## AlN(10-10) with 1 ML of NH2 on Al and 1 ML of H on N (1 ML = one per top-layer atom of that element), C atom (in CH3AlCl; bonded to 3 H and Al) of the adsorbed product of the step N-H* + AlMe2Cl → N-AlMeCl* + CH4, adsorbed at an areal density of 1.08/nm²
r2SCAN ΔSCF on r2SCAN+rVV10 geometries results
remark: not checked against measurements; the product may have lower forms
C 1s binding energy shift relative to C bonded to 3 H and Al in gas-phase AlMe2Cl: -2.04 eV
initial-state part of the C 1s shift (relative to C bonded to 3 H and Al in gaseous AlMe2Cl): -0.79 eV
final-state (screening) part of the C 1s shift (relative to C bonded to 3 H and Al in gaseous AlMe2Cl): -1.25 eV

## clean cubic TaN(100) in a distorted geometry, C atom (in C3H9Si; bonded to 3 H and Si; C-Si 1.89 Å; one of 2 alike) of reacted SiMe3Cl (split into C3H9Si (on Ta) and Cl (on Ta)), adsorbed at an areal density of 0.65/nm²
PBEsol ΔSCF on r2SCAN+rVV10 geometries results
remark: not checked against measurements; the thin slab distorts; the surface is metastable, as it has a lower form; the slab is probably too thin, so it may be 0.4 eV off; other products may be lower
BE(C 1s) + Φ(adsorbate-free surface) − BE(C 1s, C bonded to 3 H and Si in SiMe3Cl gas): -2.66 eV

## bare Mo(110) slab, C atom (bonded to 3 H and N; one of 4 alike) of intact adsorbed SiMe2(NMe2)2, adsorbed at an areal density of 0.89/nm²
PBEsol ΔSCF on r2SCAN+rVV10 geometries results
remark: not checked against measurements; at best metastable, as a reacted form is lower
C 1s XPS chemical shift vs. C bonded to 3 H and N in BDMADMS vapor with the adsorbate-free surface's work function added: -0.39 eV

## a-SiO2 with OH coverage of 4.1 nm⁻², C atom (in C16H41HfN4; bonded to 3 H and C; C-C 1.52 Å) of reacted Hf(NEt2)4 (turned into C16H41HfN4 (with H from the slab, on O)), adsorbed at an areal density of 0.34/nm²
r2SCAN ΔSCF on r2SCAN+rVV10 geometries results
remark: not checked against measurements; one small patch, and a learned potential made the glass; the surface is metastable, as it has a lower form; other products may be lower
core-level C 1s binding-energy shift (relative to C bonded to 3 H and C in gaseous Hf(NEt2)4): -0.78 eV
initial-state part of the C 1s shift (relative to C bonded to 3 H and C in gaseous Hf(NEt2)4): 0.06 eV
final-state (screening) part of the C 1s shift (relative to C bonded to 3 H and C in gaseous Hf(NEt2)4): -0.84 eV

## am-Al2O3 with a surface F concentration of 7.2 at./nm², C atom (bonded to H, 2 C and N; one of 2 alike) of intact adsorbed SiH3(NiPr2), adsorbed at an areal density of 0.90/nm²
PBEsol ΔSCF on r2SCAN+rVV10 geometries results
remark: not checked against measurements; one small patch, and a learned potential made the glass; the surface is metastable, as it has a lower form; a bond of the surface opens
core-level C 1s binding-energy shift (relative to C bonded to H, N and 2 C in gaseous SiH3(NiPr2)): 0.88 eV

## Ru(0001) surface with a 1/4 ML p(2×2) oxygen adlayer in hcp hollow sites, C atom (bonded to H and 2 O) of intact adsorbed HCOOH, adsorbed at an areal density of 0.99/nm²
PBEsol ΔSCF on r2SCAN+rVV10 geometries results
remark: not checked against measurements
work-function-corrected C 1s binding-energy shift (φ of the adsorbate-free surface added) relative to C coordinated by H and 2 O in the free HCOOH molecule: -2.94 eV

## 2H-tungsten disulfide, (C_S + V_W) complex, 2H polytype, at the measured lattice, charge -2, atom: C with 2 S at 1.79 Å and 2 W at 2.13 to 2.25 Å, part of the defect
PBEsol ΔSCF on r2SCAN geometries results
remark: such values missed their lab check
C 1s XPS chemical shift vs. C on the S site (q = -2): 2.30 eV

## hydroxylated monoclinic HfO2(-111) surface (2.3 terminal OH/nm², 2.3 bridging OH/nm²), C atom (bonded to 3 H and C; one of 2 alike) of intact adsorbed acetone, adsorbed at an areal density of 0.76/nm²
HSE06 ΔSCF on r2SCAN+rVV10 geometries results
remark: not checked against measurements; a bond of the surface opens
core-level C 1s binding-energy shift (relative to C bonded to 3 H and C in gaseous acetone): -1.17 eV